Task: estimate the DD-r2SCAN result for a Ru atom occupying a Hf lattice site ($\mathrm{Ru_{Hf}}$) in monoclinic HfO$_2$ in #14 (net spin 1 μB at charge -3 and 0 μB at charge -4, in a metastable form at charge -3) (remark: one charge is never the lowest (negative U); a lower electronic state was found; one vibration describes it poorly; such values missed their lab check).
Answer: Huang-Rhys parameter for charge state -3, from the relaxed geometry of charge state -4 65, effective vibrational quantum ħΩ at charge -3 along the generalized coordinate Q between charge states -3 and -4 25 meV, Huang-Rhys parameter for charge state -4, from the relaxed geometry of charge state -3 68 and effective vibrational quantum ħΩ at charge -4 along the generalized coordinate Q between charge states -3 and -4 25 meV

Task: estimate the HSE06 hybrid DFT result for the Si vacancy ($\mathrm{V_{Si}}$) in alpha-quartz SiO$_2$ in #154 (net spin 0 μB at charge 0 and 1 μB at charge -1, in a metastable form at charge 0) (remark: may be a broken-symmetry spin state; one charge is never the lowest (negative U); one vibration describes it poorly; such values missed their lab check).
Answer: Huang-Rhys parameter for charge state 0, from the relaxed geometry of charge state -1 100, effective vibrational quantum ħΩ at charge 0 along the generalized coordinate Q between charge states 0 and -1 17 meV, Huang-Rhys parameter for charge state -1, from the relaxed geometry of charge state 0 45, effective vibrational quantum ħΩ at charge -1 along the generalized coordinate Q between charge states 0 and -1 28 meV and PL FWHM (0 K, hole capture, initial charge -1) 0.56 eV